Task: estimate the a dielectric-dependent hybrid with spin–orbit coupling result for KTaO3/CaTiO3 on SrTiO3(001) (remark: this method failed a lab check: barrier for electrons).
Answer: conduction band step from KTaO3 to CaTiO3 0.227 eV

Task: estimate the r2SCAN+rVV10 with HSE06 band edges result for a La2Hf2O7(110) [Fd-3m]/GaN(110) [F-43m] junction.
Answer: valence band step from GaN to La2Hf2O7 -1.18 eV and conduction band step from GaN to La2Hf2O7 1.72 eV

Q: What does r2SCAN+rVV10 give for a HfGe2(010) [Cmcm]/InGaSb2(100) [P-4m2] [zincblende (110)] junction (remark: this method failed a lab check: work of separation)?
A: The work of separation W_sep is 1.35 J/m2.

Task: estimate the r2SCAN result for the GaAs/Ge(110) heterojunction with N replacing an interfacial Ge atom (1.46×10¹⁴ atoms/cm²).
Answer: E(impurity at interface) − E(impurity in bulk Ge) -0.32 eV